At the r2SCAN+rVV10 level, Sr3InP3 (space group Pnma) shows an elastic constant C44 of 35.2 GPa, an elastic constant C55 of 30.5 GPa and an elastic constant C66 of 28.7 GPa.